Task: estimate the ωB97X-D3(BJ) result for gaseous Bi(vinyl)3 (name: trivinylbismuth).
Answer: vibrational zero-point energy 3.437 eV

Task: estimate the r²SCAN result for Si3Ge (P-4m2) with As on 2.08% of the Si sites (7.5×10²⁰ cm⁻³) (ordered alloy, periodic array of neutral dopants, site beside 2 Si and 2 Ge, at the undoped r2SCAN lattice, site symmetry mm2, no spin-orbit coupling) (remark: not checked against measurements; another form is close in energy, and other methods may prefer it).
Answer: free electrons per dopant 1

Task: estimate the r2SCAN+rVV10 result for Pca2₁ HfO2 with 6.25% Gd on cation sites, compensated by vacancies on 1.56% of O sites ((111) film, +2% epitaxial strain, one Hf30Gd2O63 SQS supercell).
Answer: ECN(Gd) 6.4, average bond length of Gd 2.309 Å, ECN(Hf) 6.5, average bond length of Hf 2.137 Å, ECN(O) 3.3 and average bond length of O 2.144 Å

Q: What does CCSD(T)//ωB97X-D3(BJ) give for gaseous YF3 (name: yttrium trifluoride)?
A: The ionization energy (adiabatic) is 12.63 eV.

Task: estimate the r2SCAN+rVV10 result for one magnesium atom on free-standing graphene with a six-atom hole (one ring) whose 6 rim atoms each carry one fluorine atom (at the transition state for crossing the sheet).
Answer: distance of the atom from the monolayer mid-plane 1.46 Å, net atomic charge of Mg from Bader analysis 1.14 e, minimum Mg–F separation 2.00 Å and deformation energy, E_def, of the 2D sheet 0.54 eV

Task: estimate the LAK on r2SCAN geometries result for a Ga atom (bonded to 4 O; 3.49 Å from the defect) at an O vacancy holding one H (charge -1; as H on metal; the missing O was bonded to 1 Ga and 2 Zn; nearest metals Ga at 1.8 Å, Zn at 2.1 Å, In at 2.5 Å, Zn at 3.0 Å and Zn at 3.4 Å) in InGaZnO4 (amorphous) (remark: such values missed their lab check; a learned potential made the glass; metals trap two of the electrons, and in HSE06 such forms are almost never as stable as charge +1; includes a lasting rearrangement of the glass; the sign means little, as η is near 1).
Answer: C_Q(⁷¹Ga) 13.6 MHz

Task: estimate the RPBE on rescaled r2SCAN geometries result for a freestanding (112) thin film (t = 0.66 nm) of NbP (space group I41md, #109) (6-atomic-layer slab, asymmetrically terminated, topmost layer Nb, 300 K, J ∥ [11-1]) (remark: not checked against measurements; functionals differ widely on its moments).
Answer: Sharvin conductance per width G_Sh/W at a Fermi-level offset of -0.2 eV 2.01 G₀/nm, Sharvin conductance per width G_Sh/W at a Fermi-level offset of -0.1 eV 3.00 G₀/nm, Sharvin conductance per width G_Sh/W at a Fermi-level offset of +0.1 eV 3.37 G₀/nm and Sharvin conductance per width G_Sh/W at a Fermi-level offset of +0.2 eV 2.48 G₀/nm

Q: What does r²SCAN give for an O atom (bonded to 2 In and 2 Ga; 3.43 Å from the defect) at interstitial H (charge +1; as a hydroxyl; nearest metals In at 2.6 Å, Ga at 2.8 Å, In at 2.8 Å, Ga at 3.0 Å and Ga at 3.0 Å) in amorphous In-Ga-O with In:Ga = 1:1 (remark: such values missed their lab check; a learned potential made the glass)?
A: The C_Q(¹⁷O) is 1.37 MHz and the asymmetry η_Q of the quadrupole coupling tensor is 0.17.